Relaxed structures from a DFT study of these cases:
- an O vacancy with 2 N in place of 2 O beside it near the interface of Al2SiO5 on GaN(0001)
- an O vacancy near the interface of Al2SiO5 on GaN(0001)

They can include metastable forms and reference structures, such as a clean host or a free molecule. Learned potentials proposed many of the starting structures, and made any amorphous part.

A periodic cell (Al30Ga75H4N77O73Si15, charge +3, net moment 1 μB), relaxed in HSE06:
274
Lattice="11.4785 0 0 -0.4415 11.47 0 0.5053 -0.5656 23.5528" pbc="T T T"
N 3.583 0.934 0.016
N 0.47 1.659 0.013
N 2.771 3.94 0.048
N 4.956 6.284 0.035
N 0.978 10.143 0.046
N 8.091 5.554 0.082
N 10.27 7.849 0.08
N 7.218 8.581 0.071
N 9.363 10.869 0.063
Ga 8.453 0.736 0.438
Ga 5.379 1.453 0.519
Ga 10.688 2.979 0.625
Ga 7.66 3.739 0.587
Ga 9.892 6.017 0.645
Ga 3.609 7.55 0.592
Ga 5.852 9.833 0.598
Ga 2.789 10.569 0.631
Ga 2.229 2.186 0.683
Ga 4.496 4.556 0.697
Ga 1.439 5.286 0.652
Ga 6.702 6.82 0.679
Ga 0.567 8.341 0.694
Ga 8.921 9.086 0.737
Ga -0.351 11.39 0.713
N 8.475 0.715 2.445
N 5.407 1.466 2.479
N 7.618 3.748 2.524
N 2.301 2.211 2.606
N 10.695 2.988 2.575
N 4.526 4.51 2.612
N 1.449 5.288 2.591
N 9.843 6.046 2.588
N 6.736 6.81 2.619
N 3.632 7.573 2.572
N 0.569 8.346 2.618
N 5.858 9.893 2.553
N 2.762 10.638 2.576
N -0.341 11.398 2.631
N 8.952 9.112 2.652
Ga 6.734 0.205 3.179
Ga 3.652 0.946 3.215
Ga 8.929 2.471 3.196
Ga 5.859 3.236 3.201
Ga 2.761 3.999 3.245
Ga 11.156 4.769 3.234
Ga 8.068 5.536 3.221
Ga 4.963 6.309 3.235
Ga 7.167 8.603 3.235
Ga 4.088 9.36 3.205
Ga 9.353 10.921 3.222
Ga 0.537 1.717 3.255
Ga 1.893 7.071 3.256
Ga 10.282 7.829 3.258
Ga 1.006 10.135 3.254
N 6.74 0.212 5.145
N 3.658 0.965 5.17
N 0.561 1.729 5.201
N 8.944 2.49 5.154
N 5.867 3.255 5.153
N 2.776 4.012 5.194
N 11.166 4.78 5.184
N 8.075 5.538 5.172
N 4.979 6.306 5.186
N 1.895 7.079 5.199
N 10.289 7.842 5.202
N 7.176 8.605 5.183
N 4.089 9.376 5.163
N 1.01 10.15 5.197
N 9.379 10.925 5.174
Ga 11.595 -0.057 5.826
Ga 8.499 0.72 5.819
Ga 5.417 1.487 5.809
Ga 2.333 2.233 5.834
Ga 10.709 3 5.814
Ga 7.625 3.762 5.816
Ga 4.547 4.525 5.827
Ga 1.456 5.293 5.82
Ga 9.836 6.053 5.819
Ga 6.747 6.811 5.816
Ga 3.67 7.591 5.819
Ga 0.582 8.367 5.832
Ga 8.949 9.126 5.79
Ga 5.851 9.89 5.795
Ga 2.779 10.654 5.831
N 8.967 9.13 7.739
N 5.855 9.892 7.749
N 11.606 -0.047 7.792
N 8.512 0.733 7.786
N 5.414 1.515 7.765
N 2.334 2.243 7.804
N 10.721 3.011 7.776
N 7.632 3.771 7.78
N 4.558 4.529 7.796
N 1.471 5.304 7.772
N 9.847 6.059 7.779
N 6.763 6.806 7.779
N 3.688 7.593 7.767
N 0.607 8.394 7.787
N 2.786 10.671 7.8
Ga 6.715 0.216 8.351
Ga 3.676 0.981 8.441
Ga 0.56 1.738 8.408
Ga 8.96 2.528 8.424
Ga 2.791 4.034 8.417
Ga 11.19 4.793 8.382
Ga 8.085 5.537 8.43
Ga 4.992 6.316 8.43
Ga 1.928 7.094 8.391
Ga 10.307 7.865 8.351
Ga 7.198 8.611 8.351
Ga 4.094 9.37 8.426
Ga 9.393 10.902 8.387
Ga 5.885 3.274 8.467
Ga 1.027 10.183 8.453
N 6.689 0.232 10.286
N 1.948 7.105 10.327
N 10.352 7.871 10.287
N 7.205 8.607 10.283
N 3.681 1.01 10.421
N 0.548 1.752 10.395
N 8.98 2.544 10.413
N 2.791 4.046 10.397
N 11.218 4.799 10.352
N 8.125 5.53 10.431
N 5.005 6.305 10.405
N 4.088 9.364 10.386
N 9.372 10.906 10.36
N 5.909 3.29 10.464
N 1.024 10.237 10.48
Ga 8.455 0.727 10.805
Ga 9.918 6.108 10.856
Ga 6.772 6.846 10.928
Ga 0.628 8.385 10.905
Ga 5.881 9.891 10.874
Ga 11.531 -0.009 11.009
Ga 2.318 2.264 10.952
Ga 10.743 3.054 10.995
Ga 4.55 4.548 11.049
Ga 1.494 5.356 10.957
Ga 8.963 9.08 10.971
Ga 5.449 1.494 11.057
Ga 3.691 7.589 11.094
Ga 2.852 10.682 11.092
Ga 7.661 3.769 11.195
H 9.114 8.85 12.483
O 8.18 0.782 12.633
O 1.004 8.289 12.714
O 5.961 9.909 12.661
O 10.06 6.014 12.786
O 7.004 6.727 12.771
O 11.076 0.471 12.939
O 2.211 2.192 12.857
O 11.117 3.27 12.94
O 4.259 4.212 12.938
O 1.317 5.521 12.865
O 3.686 7.233 12.896
O 3.353 10.882 12.873
O 5.496 1.752 12.991
N 7.739 3.463 13.265
Al 11.277 4.94 13.527
Al 0.567 1.877 13.593
Al 3.909 2.379 13.643
Al 8.503 6.163 13.551
Al 9.454 0.17 13.667
Al 2.289 6.733 13.75
Al 7.161 1.639 13.816
N 8.28 4.383 14.095
Si 0.611 8.935 14.126
Si 6.473 10.081 14.12
O 8.15 10.117 14.083
O 1.338 10.37 14.318
Al 6.366 7.247 14.393
Si 2.828 11.034 14.355
Si 4.396 4.855 14.457
O 10.567 9.059 14.488
O 3.294 1.141 14.831
O 8.206 7.379 14.789
O 5.632 5.757 14.854
O 6.44 -0.048 14.959
O 8.833 1.157 14.974
O 1.263 7.638 15
O 5.984 8.82 15.001
O 3.047 5.596 15.051
Al 8.982 8.915 15.121
O 4.269 3.36 15.175
O 11.344 5.133 15.332
O 0.31 1.806 15.365
O 3.518 10.379 15.729
Si 8.419 4.152 15.819
O 7.023 3.288 16.096
Al 0.337 6.664 16.221
O 9.658 3.167 16.322
O 1.878 3.48 16.43
Al 3.381 2.283 16.534
Al 11.548 3.612 16.469
O 8.631 5.536 16.532
Al 9.336 1.415 16.631
O 8.783 9.811 16.568
Al 5.11 10.976 16.566
Al 0.785 0.701 16.677
O 0.653 10.423 16.711
O 5.211 1.366 16.788
Al 2.818 4.947 16.881
O 11.009 7.922 17.13
Si 6.488 2.248 17.185
O 2.445 0.893 17.295
Al 2.493 10.552 17.289
O 1.471 6.056 17.37
O 10.753 0.849 17.609
O 7.768 1.289 17.552
O 3.798 6.327 17.665
O 6.368 9.997 17.743
O 3.877 3.606 17.842
Si 0.234 9.22 17.766
O 6.461 6.185 17.903
O 1.883 8.872 17.985
Si 8.019 9.592 17.959
Al 8.191 6.329 18.068
O 4.048 10.644 18.113
O 11.244 3.857 18.212
Al 2.386 7.208 18.418
O 8.21 8.068 18.436
Si 5.118 6.556 18.615
O 6.338 2.817 18.733
O 8.521 10.772 18.944
O 11.115 9.984 19.014
O 9.033 5.163 19.112
Al 5.168 9.738 19.085
Al 10.537 -0.094 19.22
Si 10.014 3.92 19.232
O 4.754 8.04 19.151
O 9.248 2.429 19.34
Al 4.898 3.728 19.256
Al 7.653 1.668 19.428
O 4.968 5.39 19.791
O 2.079 6.925 20.034
O 6.947 0.326 20.257
O 10.728 0.848 20.823
O 10.528 3.728 20.863
O 5.311 9.9 20.901
O 4.803 2.952 20.994
O 1.742 -0.408 21.241
O 7.718 2.379 21.186
O 1.574 2.53 21.3
O 2.362 4.74 21.334
O 9.375 7.257 21.32
O 6.28 7.48 21.349
O 7.926 9.752 21.348
Al 9.573 2.214 21.356
O 2.888 9.019 21.376
O 6.723 4.633 21.478
O 0.383 6.064 21.535
Si 2.334 6.39 21.534
O 0.193 8.654 21.46
Si 6.667 10.723 21.45
Al 0.577 4.235 21.649
Al 5.553 5.916 21.629
O 3.968 6.734 21.633
Al 4.548 8.442 21.645
Al 0.863 0.976 21.683
Al 7.884 8.057 21.731
Si 6.403 3.126 21.799
Al 3.132 3.235 21.777
Si 1.487 9.584 21.824
Si 10.86 7.316 21.881
H 4.02 0.297 22.554
H 8.553 5.047 22.617
H 9.896 10.208 22.601
N 7.135 -0.36 23.227
N 9.471 1.961 23.308
N 2.289 6.516 23.437
N 6.309 2.713 23.464
N 11.7 4.157 23.518
N 4.617 8.764 23.543

A periodic cell (Al30Ga75H4N77O73Si15, charge +2), relaxed in HSE06:
274
Lattice="11.4785 0 0 -0.4415 11.47 0 0.5053 -0.5656 23.5528" pbc="T T T"
N 3.583 0.93 0.011
N 0.471 1.657 0.006
N 2.775 3.937 0.037
N 4.957 6.281 0.03
N 0.979 10.14 0.044
N 8.093 5.552 0.076
N 10.272 7.848 0.078
N 7.217 8.581 0.064
N 9.363 10.868 0.057
Ga 8.451 0.734 0.434
Ga 5.378 1.453 0.517
Ga 10.687 2.976 0.619
Ga 7.659 3.737 0.58
Ga 1.443 5.282 0.647
Ga 9.893 6.014 0.64
Ga 3.611 7.546 0.589
Ga 5.851 9.831 0.592
Ga 2.791 10.566 0.628
Ga 2.23 2.184 0.676
Ga 4.498 4.553 0.691
Ga 6.703 6.818 0.672
Ga 0.568 8.338 0.692
Ga 8.919 9.084 0.731
Ga -0.351 11.389 0.708
N 8.473 0.714 2.439
N 5.405 1.466 2.475
N 7.617 3.748 2.517
N 5.856 9.893 2.546
N 2.303 2.211 2.599
N 10.695 2.987 2.567
N 4.526 4.51 2.606
N 1.452 5.287 2.585
N 9.843 6.045 2.582
N 6.734 6.809 2.611
N 3.632 7.571 2.568
N 0.57 8.345 2.615
N 8.951 9.111 2.644
N 2.763 10.637 2.571
N -0.34 11.397 2.624
Ga 6.732 0.204 3.176
Ga 3.651 0.946 3.215
Ga 0.538 1.717 3.249
Ga 8.928 2.472 3.189
Ga 5.858 3.237 3.199
Ga 2.762 3.998 3.244
Ga 11.157 4.769 3.228
Ga 8.066 5.537 3.216
Ga 4.963 6.308 3.236
Ga 7.165 8.602 3.23
Ga 4.087 9.358 3.205
Ga 9.353 10.92 3.216
Ga 1.894 7.069 3.255
Ga 10.281 7.829 3.254
Ga 1.007 10.134 3.251
N 6.736 0.211 5.137
N 8.943 2.492 5.142
N 5.864 3.257 5.147
N 3.657 0.966 5.166
N 0.563 1.731 5.191
N 2.777 4.013 5.189
N 11.166 4.782 5.173
N 8.073 5.542 5.163
N 4.976 6.307 5.184
N 1.895 7.079 5.195
N 10.288 7.844 5.194
N 7.172 8.607 5.174
N 4.087 9.374 5.16
N 1.012 10.15 5.19
N 9.378 10.926 5.164
Ga 11.597 -0.055 5.819
Ga 8.496 0.723 5.811
Ga 5.416 1.49 5.811
Ga 2.333 2.234 5.838
Ga 10.709 3.001 5.808
Ga 7.623 3.765 5.812
Ga 4.546 4.526 5.835
Ga 1.455 5.292 5.821
Ga 9.835 6.053 5.814
Ga 6.745 6.814 5.819
Ga 3.668 7.591 5.827
Ga 0.582 8.368 5.83
Ga 8.944 9.128 5.785
Ga 5.849 9.889 5.797
Ga 2.78 10.654 5.835
N 8.959 9.134 7.725
N 5.85 9.89 7.745
N 11.609 -0.044 7.777
N 8.505 0.736 7.765
N 5.414 1.519 7.761
N 2.335 2.246 7.802
N 10.723 3.013 7.76
N 7.63 3.777 7.763
N 4.556 4.531 7.798
N 1.47 5.303 7.766
N 9.847 6.063 7.764
N 6.758 6.813 7.774
N 3.683 7.593 7.773
N 0.607 8.397 7.78
N 2.788 10.672 7.799
Ga 6.712 0.215 8.349
Ga 10.302 7.872 8.339
Ga 3.677 0.984 8.448
Ga 0.558 1.741 8.407
Ga 8.957 2.534 8.414
Ga 2.788 4.039 8.431
Ga 11.186 4.794 8.381
Ga 8.083 5.541 8.43
Ga 4.991 6.317 8.443
Ga 1.92 7.09 8.401
Ga 7.195 8.616 8.362
Ga 4.093 9.369 8.44
Ga 9.392 10.909 8.369
Ga 5.892 3.279 8.479
Ga 1.026 10.187 8.454
N 6.687 0.226 10.276
N 11.205 4.801 10.339
N 1.927 7.096 10.332
N 10.341 7.89 10.265
N 7.202 8.617 10.295
N 9.374 10.92 10.323
N 3.685 1.011 10.423
N 0.549 1.754 10.385
N 8.975 2.551 10.373
N 2.784 4.053 10.407
N 8.125 5.55 10.403
N 5.005 6.307 10.415
N 4.085 9.359 10.398
N 5.923 3.298 10.461
N 1.023 10.243 10.47
Ga 8.46 0.743 10.777
Ga 9.913 6.127 10.841
Ga 6.778 6.848 10.941
Ga 0.613 8.391 10.901
Ga 5.879 9.897 10.909
Ga 11.523 -0.005 11.004
Ga 2.317 2.264 10.958
Ga 10.727 3.051 10.985
Ga 1.467 5.349 10.996
Ga 8.966 9.105 10.961
Ga 5.462 1.503 11.053
Ga 4.557 4.542 11.06
Ga 3.672 7.578 11.101
Ga 2.849 10.683 11.101
Ga 7.688 3.806 11.251
H 9.166 8.974 12.477
O 8.18 0.748 12.595
O 10.076 6.117 12.741
O 0.95 8.31 12.704
O 5.942 9.915 12.694
O 7.031 6.736 12.779
O 11.062 0.445 12.92
O 2.219 2.155 12.857
O 11.116 3.241 12.904
O 4.237 4.188 12.938
O 1.229 5.484 12.895
O 3.616 7.18 12.886
O 3.34 10.869 12.885
O 5.531 1.744 12.981
N 7.776 3.554 13.176
Al 11.131 4.906 13.547
Al 0.558 1.857 13.574
Al 3.932 2.347 13.642
Al 8.532 6.164 13.559
Al 9.427 0.144 13.653
Al 7.282 1.858 13.664
Al 2.243 6.664 13.767
N 8.524 4.426 14.101
Si 0.591 8.932 14.127
O 8.122 10.107 14.121
Si 6.436 10.052 14.17
O 1.329 10.36 14.331
Al 6.403 7.198 14.415
Si 2.823 11.014 14.371
Si 4.398 4.827 14.453
O 10.556 9.072 14.527
O 3.311 1.122 14.84
O 8.227 7.368 14.814
O 8.831 1.194 14.928
O 5.632 5.724 14.853
O 1.24 7.624 14.993
O 5.968 8.746 15
O 6.401 -0.153 15.069
O 3.046 5.565 15.059
Al 8.967 8.915 15.148
O 4.268 3.337 15.177
O 0.315 1.77 15.338
O 11.341 5.134 15.355
Si 8.489 4.193 15.78
O 3.487 10.357 15.758
O 7.079 3.313 16.068
Al 0.319 6.663 16.226
O 9.693 3.17 16.36
Al 3.391 2.272 16.534
O 1.864 3.466 16.454
Al 11.538 3.639 16.505
Al 9.344 1.429 16.588
O 8.691 5.535 16.594
O 8.775 9.792 16.609
Al 5.089 10.977 16.598
Al 0.785 0.697 16.66
O 0.645 10.418 16.727
O 5.215 1.389 16.809
Al 2.813 4.938 16.878
Si 6.519 2.269 17.14
O 11.006 7.915 17.157
O 2.441 0.889 17.299
Al 2.478 10.547 17.302
O 1.47 6.056 17.367
O 7.785 1.292 17.531
O 10.751 0.849 17.593
O 3.796 6.328 17.669
O 3.876 3.613 17.841
Si 0.224 9.219 17.781
O 6.362 9.979 17.794
O 6.464 6.215 17.902
O 1.874 8.872 18.008
Si 8.011 9.589 18
Al 8.2 6.331 18.094
O 4.032 10.647 18.139
O 11.25 3.893 18.255
Al 2.38 7.204 18.416
O 8.217 8.071 18.502
Si 5.116 6.561 18.614
O 6.366 2.832 18.706
O 11.103 9.99 19.027
O 8.512 10.793 18.966
Al 5.152 9.732 19.102
Al 10.535 -0.078 19.203
Al 4.922 3.725 19.233
O 9.008 5.163 19.171
O 4.734 8.033 19.18
Si 10.002 3.927 19.253
Al 7.658 1.653 19.399
O 9.255 2.423 19.354
O 4.982 5.386 19.786
O 2.075 6.917 20.034
O 6.926 0.334 20.258
O 10.735 0.846 20.822
O 10.522 3.724 20.884
O 5.301 9.901 20.916
O 4.811 2.95 20.981
O 1.754 -0.411 21.243
O 7.718 2.369 21.181
Al 9.569 2.206 21.348
O 1.581 2.524 21.294
O 2.359 4.736 21.334
O 9.375 7.261 21.323
O 6.278 7.476 21.348
O 7.915 9.757 21.348
O 2.886 9.003 21.379
Si 6.658 10.73 21.448
O 6.728 4.628 21.482
O 0.38 6.06 21.536
Si 2.334 6.386 21.532
O 0.193 8.653 21.46
Al 0.577 4.23 21.646
Al 5.556 5.908 21.619
O 3.97 6.721 21.633
Al 4.549 8.43 21.639
Al 0.867 0.973 21.676
Al 7.882 8.06 21.721
Si 6.407 3.118 21.789
Al 3.139 3.233 21.764
Si 1.489 9.579 21.823
Si 10.861 7.314 21.88
H 4.021 0.293 22.549
H 8.554 5.043 22.612
H 9.894 10.209 22.594
N 7.133 -0.36 23.227
N 9.47 1.957 23.305
N 2.289 6.513 23.434
N 6.309 2.71 23.457
N 11.704 4.154 23.517
N 4.616 8.759 23.539

A periodic cell (Al30Ga75H4N77O73Si15, charge +1, net moment 1 μB), relaxed in HSE06:
274
Lattice="11.4785 0 0 -0.4415 11.47 0 0.5053 -0.5656 23.5528" pbc="T T T"
N 4.968 6.249 0.013
N 4.104 9.262 0
N 3.572 0.896 0.056
N 0.461 1.645 0.075
N 2.701 3.939 0.106
N 8.07 5.525 0.097
N 10.277 7.825 0.094
N 7.219 8.576 0.065
N 0.969 10.11 0.08
N 9.358 10.853 0.089
Ga 8.434 0.706 0.493
Ga 5.366 1.471 0.517
Ga 7.566 3.704 0.553
Ga 4.517 4.476 0.584
Ga 1.42 5.272 0.642
Ga 9.864 5.987 0.631
Ga 6.693 6.798 0.642
Ga 3.624 7.49 0.568
Ga 5.834 9.802 0.585
Ga 2.797 10.528 0.612
Ga 2.231 2.17 0.697
Ga 10.677 2.976 0.656
Ga 0.578 8.304 0.682
Ga 8.92 9.061 0.726
Ga -0.354 11.365 0.725
N 8.455 0.671 2.493
N 5.385 1.427 2.506
N 7.589 3.721 2.537
N 2.285 2.172 2.629
N 10.678 2.96 2.611
N 4.509 4.473 2.571
N 1.422 5.271 2.6
N 9.815 6.019 2.595
N 6.718 6.786 2.607
N 3.612 7.533 2.566
N 0.554 8.31 2.618
N 5.837 9.857 2.554
N 2.749 10.596 2.578
N -0.36 11.361 2.649
N 8.935 9.082 2.651
Ga 6.703 0.165 3.174
Ga 3.634 0.905 3.202
Ga 0.52 1.683 3.247
Ga 8.898 2.448 3.177
Ga 5.828 3.207 3.176
Ga 2.748 3.975 3.194
Ga 11.137 4.747 3.214
Ga 8.037 5.502 3.194
Ga 4.942 6.262 3.182
Ga 1.878 7.038 3.241
Ga 10.262 7.8 3.235
Ga 7.147 8.572 3.208
Ga 4.071 9.316 3.185
Ga 0.993 10.098 3.236
Ga 9.335 10.882 3.222
N 6.709 0.164 5.148
N 3.626 0.916 5.169
N 0.533 1.684 5.2
N 8.911 2.452 5.154
N 5.831 3.215 5.156
N 2.743 3.974 5.164
N 11.138 4.746 5.17
N 8.04 5.507 5.174
N 4.946 6.272 5.154
N 1.868 7.045 5.191
N 10.258 7.816 5.191
N 7.147 8.577 5.168
N 4.068 9.332 5.16
N 0.983 10.108 5.189
N 9.352 10.88 5.178
Ga 11.567 -0.103 5.809
Ga 8.467 0.674 5.787
Ga 5.384 1.434 5.778
Ga 2.307 2.196 5.802
Ga 10.683 2.964 5.771
Ga 7.59 3.723 5.779
Ga 4.503 4.497 5.776
Ga 1.43 5.255 5.784
Ga 9.816 6.023 5.771
Ga 6.702 6.792 5.772
Ga 3.64 7.55 5.799
Ga 0.554 8.327 5.808
Ga 8.91 9.088 5.784
Ga 5.825 9.848 5.79
Ga 2.751 10.602 5.812
N 5.373 1.444 7.745
N 10.69 2.968 7.735
N 4.498 4.505 7.75
N 1.431 5.262 7.736
N 9.83 6.031 7.732
N 6.704 6.801 7.745
N 8.908 9.091 7.745
N 11.563 -0.102 7.778
N 8.472 0.679 7.754
N 2.303 2.2 7.78
N 7.592 3.726 7.789
N 3.648 7.545 7.757
N 0.57 8.344 7.764
N 5.827 9.853 7.757
N 2.75 10.602 7.785
Ga 8.953 2.443 8.341
Ga 5.784 3.223 8.345
Ga 11.159 4.747 8.341
Ga 8.053 5.556 8.288
Ga 10.271 7.84 8.317
Ga 6.695 0.171 8.355
Ga 3.623 0.91 8.401
Ga 0.523 1.688 8.366
Ga 2.737 4 8.39
Ga 4.951 6.275 8.415
Ga 1.884 7.041 8.375
Ga 7.148 8.58 8.393
Ga 4.072 9.315 8.418
Ga 0.986 10.125 8.434
Ga 9.346 10.863 8.386
N 10.291 7.851 10.246
N 6.674 0.2 10.298
N 0.494 1.7 10.328
N 11.171 4.747 10.297
N 8.081 5.544 10.276
N 1.889 7.037 10.31
N 3.622 0.92 10.376
N 8.951 2.479 10.377
N 5.804 3.25 10.366
N 2.73 4.008 10.363
N 4.976 6.249 10.391
N 7.144 8.565 10.371
N 4.084 9.289 10.372
N 0.969 10.163 10.442
N 9.302 10.886 10.351
Ga 7.595 3.761 10.555
Ga 9.879 6.075 10.764
Ga 8.411 0.691 10.927
Ga 2.268 2.206 10.871
Ga 0.573 8.319 10.899
Ga 11.492 -0.063 10.979
Ga 5.375 1.446 10.959
Ga 10.726 3.011 10.986
Ga 1.422 5.298 11.002
Ga 6.732 6.771 10.958
Ga 8.937 9.059 10.98
Ga 5.825 9.874 10.965
Ga 4.465 4.518 11.054
Ga 3.63 7.52 11.08
Ga 2.791 10.578 11.069
H 9.124 8.931 12.501
O 9.977 6.003 12.616
O 2.159 2.122 12.727
O 0.89 8.124 12.701
O 6.05 10.348 12.734
O 11.059 0.38 12.81
O 8.208 0.898 12.808
O 7.012 6.392 12.788
O 3.593 7.028 12.837
O 3.308 10.351 12.798
O 5.364 1.689 12.855
O 11.064 3.181 12.896
O 4.178 4.128 12.9
O 1.179 5.42 12.905
Al 0.575 1.766 13.536
Al 3.753 2.232 13.605
Al 11.058 4.894 13.552
Al 8.55 5.984 13.604
Al 9.528 0.109 13.742
Al 6.721 1.126 13.818
Al 2.184 6.666 13.758
Si 0.566 8.872 14.093
O 1.161 10.354 14.124
Si 6.488 9.943 14.2
O 8.165 10.048 14.22
Si 2.774 10.742 14.262
Si 4.241 4.746 14.434
Al 6.365 6.976 14.422
O 3.422 0.826 14.537
N 9.173 4.529 14.544
O 10.542 8.761 14.554
O 5.905 8.586 14.743
O 8.153 7.222 14.801
O 5.563 5.519 14.85
O 1.412 7.76 15.014
O 6.503 -0.206 15.12
O 9.675 1.158 15.062
N 7.367 2.372 15.107
O 3.99 3.249 15.1
O 2.966 5.554 15.086
O 0.776 1.742 15.211
Al 9.203 2.777 15.197
Al 8.973 8.747 15.222
O 11.298 5.66 15.323
O 3.345 10.048 15.604
Si 9.882 5.08 16
Al 0.476 7.005 16.356
Al 1.087 0.829 16.614
O 10.205 3.556 16.58
O 5.213 1.634 16.654
Si 6.634 2.431 16.681
O 8.868 9.534 16.701
O 0.804 10.565 16.703
Al 3.542 2.477 16.765
Al 6.137 -0.071 16.994
O 1.842 3.562 16.984
Al 2.863 5.104 17.028
O 9.422 6.209 16.986
O 2.758 0.956 17.219
Al 2.801 10.637 17.17
O 6.746 3.874 17.293
O 1.599 6.285 17.439
O 11.263 8.2 17.376
O 7.357 1.239 17.572
Al 11.708 3.203 17.621
O 4.104 3.916 17.737
O 3.943 6.592 17.69
O 6.684 6.784 17.758
Si 0.472 9.525 17.911
O 6.619 10.032 17.895
O 11.546 1.448 17.96
O 4.349 10.837 18.058
O 2.111 9.147 18.157
Si 8.253 9.735 18.156
Al 8.363 6.674 18.35
Al 2.538 7.434 18.501
Si 5.317 6.878 18.564
Al 5.63 4.065 18.658
O 9.209 -0.334 18.818
O 11.218 4.153 18.982
O 8.441 8.341 18.962
O 11.305 10.347 19.09
Al 10.768 0.318 19.179
O 4.851 8.274 19.276
Al 5.379 10.014 19.262
Al 7.592 1.567 19.39
O 9.128 2.517 19.39
O 8.752 5.257 19.352
Si 9.734 4.039 19.617
O 5.396 5.567 19.586
O 6.264 2.761 19.651
O 2.09 6.943 20.045
O 6.86 0.058 20.062
O 10.734 0.943 20.919
O 5.271 9.927 21.132
O 10.185 3.769 21.234
O 1.447 2.558 21.343
O 2.313 4.712 21.34
O 1.779 -0.398 21.353
O 7.704 1.912 21.355
O 4.627 2.622 21.406
O 9.376 7.255 21.363
O 6.326 7.45 21.366
O 2.877 8.936 21.442
O 7.946 9.817 21.374
Al 9.47 2.113 21.538
Si 6.273 2.886 21.486
O 6.699 4.438 21.524
Al 5.659 5.825 21.548
O 0.329 6.033 21.512
Si 2.382 6.346 21.51
O 4.034 6.619 21.546
O 0.186 8.654 21.474
Si 6.657 10.747 21.523
Al 0.475 4.213 21.626
Al 4.569 8.365 21.613
Al 7.905 8.101 21.701
Al 0.852 0.976 21.756
Al 3.068 3.199 21.806
Si 10.867 7.302 21.889
Si 1.491 9.562 21.858
H 4.023 0.329 22.59
H 8.532 4.979 22.631
H 9.876 10.213 22.624
N 7.136 -0.381 23.292
N 9.461 1.913 23.449
N 6.319 2.649 23.426
N 2.306 6.497 23.409
N 11.682 4.151 23.548
